Simulation summary

crystal & symmetry & case & functional & remark & result \\
\hline
Ir(hfac)(CO)2 adsorbed on Ir(211) precovered with 1.1 hfac per nm² & - & 1.82 nm² cell, hfac: hexafluoroacetylacetonate & rev-vdW-DF2 & - & minimum Ir-Ir bond length between adsorbate and surface 2.54 Å; closest C(ads)–Ir(surf) contact 2.06 Å; closest O(ads)–Ir(surf) contact 2.00 Å; longest iridium-carbon bond length in the adsorbate 2.16 Å; longest carbon-oxygen bond length in the adsorbate 1.35 Å; longest C–C bond in the adsorbed species 1.56 Å \\
a parallel bilayer of WSi2N4 in AbBcBbA AbBcBbA stacking & - & at -4% biaxial strain, sites lettered from the bottom, anions in capitals & HSE06-D3(BJ) on r²SCAN+rVV10 geometries & not checked against measurements; sensitive to the layer spacing, which this method didn't relax & ΔE relative to AbBcBbA BcCaCcB stacking 77.67 meV per unit cell \\
non-crystalline In–Ga–Zn oxide with [In]:[Ga]:[Zn] = 2:1:2 & - & In atom (bonded to 5 O; 2.59 Å from the defect) at interstitial H (charge -1; as a hydroxyl; nearest metals In at 2.6 Å, In at 2.6 Å, Zn at 2.8 Å, In at 2.9 Å and Zn at 3.1 Å) & HSE06 on r²SCAN geometries & such values missed their lab check, which had only other elements; a learned potential made the glass; it may ionize in a larger cell; metals trap two of the electrons, and in HSE06 such forms are almost never as stable as charge +1 & quadrupole coupling constant C_Q of ¹¹⁵In -255 MHz \\
aluminium nitride & - & substitutional sulfur impurity at the nitrogen site neighboring an aluminum-site vacancy, charge 0, spin 1, about Cs symmetry, nucleus: Al with 4 N at 1.88 to 1.89 Å, 1.88 Å from the atom with the most spin, mean of 2 alike & PBEsol on HSE06 geometries & the isotropic part lacks core polarization & isotropic hyperfine parameter a for ²⁷Al -12.2 MHz; axial part b of the aluminum-27 hyperfine interaction (A∥ = A$_{iso}$ + 2b) 0.46 MHz \\
gaseous GaMe3(C2H4) & - & name: (ethylene)trimethylgallium & binary-encounter-Bethe (BEB) theory on G0W0 levels//ωB97X-D3(BJ) & not checked against measurements & Maxwellian-averaged ionization rate coefficient at an electron temperature of 2 eV 4.9e-16 m³/s; Maxwellian-averaged ionization rate coefficient at an electron temperature of 3 eV 3.9e-15 m³/s; Maxwellian-averaged ionization rate coefficient at an electron temperature of 5 eV 2.6e-14 m³/s; Maxwellian-averaged ionization rate coefficient at an electron temperature of 10 eV 1.3e-13 m³/s \\
vanadium monocarbide & Fm$\bar{3}$m & oxygen diffusing interstitially, in its stable configuration O displaces C and occupies its site, at the highest-energy transition state for 3D diffusion, O coordinated by 4 C and 4 V & DFT (r2SCAN) & run without spin, though r2SCAN would give the crystal moments & minimum O-C distance 1.81 Å; minimum O-V distance 1.91 Å; d(O–nearest ideal C site) 1.55 Å; oxygen hopping distance 0.95 Å \\
reaction Rh(C2H4)2(Cp)* + O* → Rh(cyclo[CCHCHCHCH])(C2H4)2* + OH* on Rh(111) & - & - & harmonic transition-state theory on optB88-vdW//rev-vdW-DF2 & the same calculation in rev-vdW-DF2 missed its lab check on barriers; an adsorbate's ring lies on the surface, and has nearly left its metal & base-10 logarithm of the per-site reverse rate constant in s⁻¹ at 300 °C and unit coverages -8.4 \\
intermediate in the insertion HfCl$_{4}$(g) + SiHCl(g) → Hf(SiHCl$_{2}$)Cl$_{3}$(g) & - & off-path singlet with both the original and the newly formed bonds & PW6B95-D3(BJ)//ωB97X-D3(BJ) & not checked against measurements & enthalpy minus the summed enthalpies of the isolated reactants, all at 298 K -112.1 kJ/mol \\
trivalent silicon defect bonded to two Si atoms and one O atom near the interface of La-doped HfO$_{2}$/SiO$_{2}$ on Si(001) & - & 0.5 Å into the Si from interface 1, the upper (001) face of Si against SiO2, total charge +1, reaction: Si-H → bare Si + H in a nearby bond & DFT (r2SCAN) & one path at one site in one model; the same calculation in HSE06 missed its lab check & activation energy of the reverse reaction 0.55 eV \\
the reaction RuCl4* → RuCl3* + Cl* on Al-terminated RuAl(100) precovered with 16.7 H per nm² & - & 1.07 nm² cell & harmonic transition-state theory on r²SCAN+rVV10//rev-vdW-DF2 & the same calculation in rev-vdW-DF2 missed its lab check on clean surfaces' barriers; the layer rearranges into a higher form than its reference, and a lower one may exist; any barrier to entering the layer is left out; may be too fast, as any rise to the separated fragments isn't counted; may be bound too weakly, as this method favours another spin & log10 of the reactive sticking coefficient at 300 °C, neglecting site blocking by the layer 0.0 \\
MgO(100) (bare) & - & band of the C-H stretch of CH3 bonded to N (the highest in wavenumber of 3 such; 2 modes per cell) at the reacting site after the step SiMe3(NMe2) → SiMe3* + NMe2*, 1.4 nm² supercell & rev-vdW-DF2 & not checked against measurements; the product may have lower forms & IR intensity per cell with the field normal to the surface 4.8 km/mol \\
non-crystalline In–Ga–Zn oxide with [In]:[Ga]:[Zn] = 5:1:6 & - & O atom (neighbours Zn at 1.90 Å (which has 4 O), In at 2.13 Å (6 O), In at 2.17 Å (6 O), In at 2.40 Å (6 O)), no defects, quench #7, broadening = 1 eV, energy calibrated to expt. ZnO peak & r²SCAN with half a core hole & such values missed their lab check; a learned potential made the glass & E$_{onset}$ (O K-edge, σ = 0.25 Mb) 531.71 eV; E$_{centroid}$ (O K-edge XAS, 528–548 eV) 538.49 eV; E$_{peak}$ (O K-edge XAS, peak 1 of 3) 534.0 eV; O K-edge absorption peak energy (2nd of 3 peaks) 538.9 eV; energy of the 3rd of 3 absorption maxima at the oxygen K edge 544.8 eV \\
the reaction Si2H6* → 2 SiH3* on Si-terminated PtSi(011) (axes b < a < c) precovered with 15.8 Si per nm² & - & 1.58 nm² cell & rev-vdW-DF2 & the search may have missed a lower arrangement of the layer & Si–Si separation in the transition state of the bond undergoing scission 2.61 Å; magnitude of the TS imaginary frequency with the slab atoms held fixed 213 cm-1; net Bader charge on the adsorbate in the activated complex 0.00 e; change in forward activation energy on including zero-point energy -0.05 eV \\
4H-carborundum & - & substitutional magnesium impurity at the silicon site neighboring a substitutional magnesium impurity at the silicon site, h and k Si sites, moment 2 μB for q = 0 and 3 μB for q = -1, metastable structure for q = 0 & DD-r²SCAN & may be a broken-symmetry spin state; the spin is unsure; such values missed their lab check & energy released on relaxing charge state 0 from the equilibrium geometry of charge state -1 to its own 0.29 eV; Huang–Rhys factor on the q = 0 potential energy surface, starting from the q = -1 structure 4.3; effective phonon frequency ħΩ for charge state 0 in the 0/-1 configuration coordinate diagram 56 meV; energy released on relaxing charge state -1 from the equilibrium geometry of charge state 0 to its own 0.32 eV; Huang–Rhys factor on the q = -1 potential energy surface, starting from the q = 0 structure 4.7; effective phonon frequency ħΩ for charge state -1 in the 0/-1 configuration coordinate diagram 60 meV \\
gaseous GeMe3F & - & name: fluorotrimethylgermane & G0W0@ωB97X-D3(BJ)//ωB97X-D3(BJ) & - & binding energy of occupied level 1 counted down from the HOMO, degenerate levels counted once 11.0 eV; binding energy of occupied level 2 counted down from the HOMO, degenerate levels counted once 13.6 eV; binding energy of occupied level 3 counted down from the HOMO, degenerate levels counted once 13.8 eV; binding energy of occupied level 4 counted down from the HOMO, degenerate levels counted once 14.1 eV; binding energy of occupied level 5 counted down from the HOMO, degenerate levels counted once 14.4 eV; binding energy of occupied level 6 counted down from the HOMO, degenerate levels counted once 14.9 eV \\
the aqueous cleavage of the Ge-Ge bond of Ge(OH)2-Ge on an edge of a ten-atom cage cut from germanium and capped with H, as on a (100) face (a cluster model of germanium) by water & - & 3 further explicit waters, in pure water, direct path with no adduct & ωB97M-V/SMD//B3LYP-D4 & this method missed its lab check; rough, as its top isn't a saddle; ωB97M-V's barriers for Ge and SiGe are far above those from measured etch rates & gas-phase electronic energy component of the Gibbs free energy of activation at 25 °C 110.6 kJ/mol; implicit-solvent correction to the activation free energy at 25 °C -25.9 kJ/mol; zero-point vibrational energy (ZPVE) contribution to the Gibbs energy of activation at 25 °C 0.3 kJ/mol; finite-temperature enthalpy correction to the Gibbs free energy barrier (without ZPVE) at 25 °C -0.6 kJ/mol; activation entropy term −TΔS‡ at 25 °C 45.3 kJ/mol \\
alpha-aluminium oxide & R$\bar{3}$c & substitutional zinc impurity at the aluminum site neighboring a substitutional zirconium impurity at the aluminum site, ground-state structure at each charge state q & DFT (r2SCAN) & not checked against measurements & relaxation volume for q = -1, E$_{F}$ at the VBM 17.9 Å^3; relaxation volume for q = -1, E$_{F}$ at the CBM 10.0 Å^3 \\
silicon vacancy close to the Si(001)/Si$_{4}$O$_{5}$N$_{2}$ interface & - & d = 1.0 Å into Si from interface 1, site coordinated by 1 O and 3 Si atoms & hybrid DFT (HSE06) & one site in one model & integrated spin density in charge state +1 1 μB; shortest O-Si distance across the vacancy in charge state +1 1.72 Å; maximum Hirshfeld spin moment on a single atom (Si), charge state +1 0.51 μB \\
the aqueous conversion of [Ce(SO3)(H2O)7]⁺ (capped square antiprismatic, doublet, ligand bound by 2 O) to [Ce(SO3)(H2O)6]⁺ (dodecahedral, doublet, ligand bound by 2 O) & - & balanced by liquid water; ligand, in any protonation state: sulfite & ωB97M-V/SMD//B3LYP-D4 with no outer waters & not checked against measurements & ΔG⦵ at 25 °C 0.9 kJ/mol \\
gas-phase protolysis MoH2(EtCp)2 + CH3OH → MoH2(CH3O)(EtCp) + EtCpH & - & EtCpH: 1-ethylcyclopentadiene & ωB97M-V//ωB97X-D3(BJ) & this method missed its lab check on transition metals' reaction enthalpies & ΔH$_{r}$(T = 298 K) 145.2 kJ/mol; Gibbs free energy change for the reaction at 100 °C and 1 bar 128.2 kJ/mol; Gibbs free energy change for the reaction at 200 °C and 1 bar 124.0 kJ/mol; Gibbs free energy change for the reaction at 300 °C and 1 bar 119.9 kJ/mol; Gibbs free energy change for the reaction at 400 °C and 1 bar 115.9 kJ/mol \\
the gas-phase dissociative ionization e⁻ + Ni(NMe2) → Ni + NMe2⁺ (rearranged) + 2 e⁻ & - & - & PBE0-D3(BJ)//ωB97X-D3(BJ) & not checked against measurements; the double hybrid and the other functionals disagree & thermodynamic threshold (T = 0 K) 7.97 eV \\
indium gallium oxide (amorphous, 1 In per 5 Ga) & - & O atom (bonded to 1 In and 2 Ga; 2.81 Å from the defect) at an O vacancy holding one H (charge -1; as H on metal; the missing O was bonded to 3 Ga; nearest metals Ga at 1.8 Å, Ga at 1.8 Å, Ga at 2.0 Å, Ga at 3.3 Å and Ga at 3.6 Å) & DFT (r2SCAN) & not checked against measurements; a learned potential made the glass; metals trap two of the electrons, and in HSE06 such forms are almost never as stable as charge +1; without the cell's charged background, about 0.2 eV higher per unit of positive charge; with the core hole its sign may differ & initial-state O 1s core-level binding energy shift relative to the O average in the defect-free film -0.62 eV; initial-state contribution to the O 1s binding energy shift, referenced to the same atom with no defect present -0.24 eV \\
OH- and NH-covered beta-phase Si$_{3}$N$_{4}$(0001) (6.0 and 6.0 per nm², respectively) & - & surface N atom (bonded to 2 H and 2 Si; donating 2 H bonds to O; 1.3 Å below the adsorbate-free surface's top heavy atom) beside intact adsorbed AlCl3, coverage = 0.67/nm2 & r²SCAN on r²SCAN+rVV10 geometries & the surface is metastable, as it has a lower form; a bond of the surface opens & ground-state Bader charge of N -1.80 e; Bader charge on core-ionised N, counting the hole's positive charge -1.57 e \\
the product complex of the gas-phase ligand exchange Ru(CH2CHCH2)2(cod) + BH3 → RuH(CH2CHCH2)(cod) + BH2CH2CHCH2 & - & singlet; cod: 1,5-cyclooctadiene & PBE0-D3(BJ)//ωB97X-D3(BJ) & not checked against measurements & enthalpy minus the summed enthalpies of the isolated reactants, all at 298 K -112.9 kJ/mol \\
H_i near the a-La$_{2}$O$_{3}$/a-SiO$_{2}$ interface & - & z = 5.3 Å into a-La$_{2}$O$_{3}$ (z = 0 at interface 2), nearest bonded atoms 1 O at q = +1 and 3 La at q = -1 & HISS & one site in one model; not converged with the cell's size; the same calculation in HSE06 missed its lab check & thermodynamic transition level ε(+1/-1) relative to the valence band maximum of amorphous La$_{2}$O$_{3}$ 3.78 eV \\
tetragonal rutile stannic oxide & - & substitutional calcium impurity at the tin site, charge +1, spin 3/2, about Cs symmetry, nucleus: Sn with 6 O at 1.99 to 2.15 Å, 2.15 Å from the atom with the most spin & hybrid DFT (HSE06) & the ground state is unsure & Voronoi atomic spin population ρ -0.006 electrons; integrated s spin density inside the atomic PAW sphere -0.003 electrons; net p-electron spin within the atom's projector augmented-wave sphere -0.007 electrons; atomic d spin population ρ$_{d}$ (PAW sphere) -0.003 electrons; f-projected spin magnetization within the atom's PAW sphere 0.001 electrons \\
gallium zinc oxide (amorphous, 1 Ga per 1 Zn) & - & O atom (bonded to 4 Zn; 2.82 Å from the defect) at an O vacancy holding one H (charge -1; as H on metal; the missing O was bonded to 2 Ga and 2 Zn; nearest metals Ga at 1.7 Å, Zn at 2.1 Å, Ga at 2.3 Å, Zn at 2.4 Å and Zn at 2.8 Å) & DFT (r2SCAN) & such values missed their lab check; a learned potential made the glass; it may ionize in a larger cell; metals trap two of the electrons & NQCC C_Q for ¹⁷O -0.84 MHz; EFG asymmetry parameter η 0.31 \\
non-crystalline SiO$_{2}$ with 1 mol of OH per 6 mol of Si (simulation cell Si$_{36}$O$_{75}$H$_{6}$) & - & reaction Si-OH + CH3OH → Si-OCH3 + H2O of one molecule with one Si-OH bond, attack at Si 4-fold coordinated by O, leaving O linked to 1 H and 1 Si with a 115° bond angle, one 1.62 Å bond chosen for low product energy & r²SCAN+rVV10 & this method missed its lab check on reaction energies; the glass is a bond-switching model & final-state energy relative to the free reactant molecule and pristine glass (by-product in the gas phase, negative if exoergic) -0.18 eV \\
monoclinic zirconium oxide & - & substitutional scandium impurity at the zirconium site neighboring a substitutional tantalum impurity at the zirconium site, charge -1, spin 1/2, about C1 symmetry, nucleus: Ta with 7 O at 2.02 to 2.24 Å, part of the defect and with the most spin & hybrid DFT (HSE06) & - & Voronoi atomic spin population ρ 0.655 electrons; integrated s spin density inside the atomic PAW sphere 0.078 electrons; net p-electron spin within the atom's projector augmented-wave sphere 0.001 electrons; atomic d spin population ρ$_{d}$ (PAW sphere) 0.650 electrons; f-projected spin magnetization within the atom's PAW sphere 0.001 electrons \\
Nb & Im-3m & dissolved La & optB86b-vdW on r²SCAN geometries & the same calculation in r2SCAN missed its lab check on differences between solutes & equilibrium vacancy-mechanism diffusion activation energy Q, measured from its lowest-energy site 2.95 eV \\
polar orthorhombic HfO$_{2}$ (space group Pca2_1) with 3.12% of the cations replaced by Si and 3.12% by Ce & - & stress-free, one Hf$_{30}$SiCeO$_{64}$ SQS, homogeneous ferroelectric reversal along the tetragonal-mediated path & r²SCAN+rVV10 & this method missed its lab check; the tetragonal structure is distorted; real films switch at far lower fields & homogeneous-switching coercive field from the path's steepest slope, forward 13.1 MV/cm; intrinsic coercive field from the maximum slope of the switching path, backward 12.4 MV/cm \\
ZB GaN containing 8.33% lithium and 8.33% phosphorus (cation basis) & - & fully relaxed, single Ga$_{40}$Li$_{4}$P$_{4}$N$_{48}$ SQS & HSE06 on r²SCAN+rVV10 geometries & this method missed its lab check & computed energy gap (counting any defect levels) 2.02 eV \\